Q: What does PBEsol give for Ge2MnRe (001) (P21) (14.4 Å slab)?
A: The mean distance to the nearest neighbour is 2.393 Å, the distance between the film's outermost nuclei is 14.43 Å and the shortest distance between two atoms is 2.207 Å.

Task: estimate the rVV10 result for a sheet of BrFeMnP (Pmm2) (1-layer-thick film).
Answer: mean distance to the nearest neighbour 2.346 Å, height between the outermost atoms 3.265 Å, lattice constant a 3.307 Å and lattice constant b 3.808 Å

Task: estimate the PBE result for IrO4W (010) (Cmmm) (6.8 Å slab).
Answer: mean distance to the nearest neighbour 1.981 Å, distance between the film's outermost nuclei 6.082 Å and shortest distance between two atoms 1.958 Å

Task: estimate the PBEsol result for the (11-20) surface of Si2CGe (P3m1) (3.4 Å film).
Answer: mean distance to the nearest neighbour 1.983 Å, distance between the film's outermost nuclei 2.866 Å and shortest distance between two atoms 1.756 Å

Task: estimate the PBEsol result for the (110) surface of Sb4Se3Te3 (P-1) (14.0 Å film).
Answer: mean distance to the nearest neighbour 2.757 Å, distance between the film's outermost nuclei 13.45 Å and shortest distance between two atoms 2.620 Å

Task: estimate the PBEsol result for BaHfLa2O6 (001) (P21/c) (4.4 Å slab).
Answer: mean distance to the nearest neighbour 2.160 Å, distance between the film's outermost nuclei 3.658 Å and shortest distance between two atoms 2.107 Å

Task: estimate the PBE result for N3Ti2Zr (010) (Immm) (8.8 Å slab).
Answer: mean distance to the nearest neighbour 2.096 Å, distance between the film's outermost nuclei 6.646 Å and shortest distance between two atoms 2.023 Å

Task: estimate the PBEsol result for Ag2Ni3Sn2 (001) (C2/m) (14.9 Å slab).
Answer: mean distance to the nearest neighbour 2.519 Å, distance between the film's outermost nuclei 13.19 Å and shortest distance between two atoms 2.417 Å

Q: What does PBEsol give for the (110) surface of HfTaC2 (P4/mmm) (9.0 Å film)?
A: The mean distance to the nearest neighbour is 2.185 Å, the distance between the film's outermost nuclei is 6.849 Å and the shortest distance between two atoms is 2.061 Å.

Task: estimate the PBE result for the (100) surface of TiW4 (C2/m) (12.9 Å film).
Answer: mean distance to the nearest neighbour 2.640 Å, distance between the film's outermost nuclei 11.28 Å and shortest distance between two atoms 2.537 Å

Task: estimate the PBE result for Hg2LaMg (110) (Fm-3m) (7.9 Å slab).
Answer: mean distance to the nearest neighbour 3.153 Å, distance between the film's outermost nuclei 5.505 Å and shortest distance between two atoms 3.088 Å

Task: estimate the LDA result for AlN2Nb (11-20) (P-3m1) (4.3 Å slab).
Answer: mean distance to the nearest neighbour 1.967 Å, distance between the film's outermost nuclei 3.094 Å and shortest distance between two atoms 1.891 Å

Q: What does PBE give for C54-titanium disilicide (010) (6.2 Å slab)?
A: The mean distance to the nearest neighbour is 2.523 Å, the distance between the film's outermost nuclei is 5.203 Å and the shortest distance between two atoms is 2.490 Å.

Task: estimate the PBEsol result for zinc germanium nitride (010) (P21/c) (9.6 Å slab).
Answer: mean distance to the nearest neighbour 1.861 Å, distance between the film's outermost nuclei 8.092 Å and shortest distance between two atoms 1.744 Å

Q: What does PBE give for the (100) surface of CdSiO3 (C2/m) (6.7 Å film)?
A: The mean distance to the nearest neighbour is 1.767 Å, the distance between the film's outermost nuclei is 6.128 Å and the shortest distance between two atoms is 1.630 Å.

Q: What does PBE give for AsGaInSb (11-20) (R3m) (8.8 Å slab)?
A: The mean distance to the nearest neighbour is 2.606 Å, the distance between the film's outermost nuclei is 7.757 Å and the shortest distance between two atoms is 2.506 Å.

Q: What does PBE give for CoPW (001) (Pnma) (13.5 Å slab)?
A: The mean distance to the nearest neighbour is 2.257 Å, the distance between the film's outermost nuclei is 12.23 Å and the shortest distance between two atoms is 2.159 Å.

Task: estimate the PBEsol result for GaSbV (0001) (P3112) (4.6 Å slab).
Answer: mean distance to the nearest neighbour 2.514 Å, distance between the film's outermost nuclei 3.238 Å and shortest distance between two atoms 2.300 Å

Q: What does PBE give for Ge2N2O (010) (Cmc21) (11.7 Å slab)?
A: The mean distance to the nearest neighbour is 1.791 Å, the distance between the film's outermost nuclei is 10.36 Å and the shortest distance between two atoms is 1.734 Å.

Task: estimate the PBEsol result for silver cobalt oxide (11-20) (R-3m) (5.7 Å slab).
Answer: mean distance to the nearest neighbour 1.891 Å, distance between the film's outermost nuclei 4.184 Å and shortest distance between two atoms 1.810 Å

Q: What does PBE give for a (11-20) film of AuPd (t_film ≈ 7 Å, surface ∥ parent {110}_cubic, outermost Pd → Ag)?
A: The mean distance to the nearest neighbour is 2.841 Å, the height between the outermost atoms is 5.834 Å and the distance from a replaced site to the nearest atom of the rest of the film is 2.834 Å.

Q: What does PBEsol give for the (110) surface of B2 ScRu (Pm-3m) (11.2 Å film)?
A: The mean distance to the nearest neighbour is 2.705 Å, the distance between the film's outermost nuclei is 8.887 Å and the shortest distance between two atoms is 2.693 Å.

Task: estimate the PBEsol result for B1 indium nitride (001) (4.7 Å slab).
Answer: mean distance to the nearest neighbour 2.294 Å, distance between the film's outermost nuclei 2.320 Å and shortest distance between two atoms 2.294 Å

Q: What does PBEsol give for MnW (010) (Cmm2) (6.4 Å slab)?
A: The mean distance to the nearest neighbour is 2.502 Å, the distance between the film's outermost nuclei is 4.310 Å and the shortest distance between two atoms is 2.424 Å.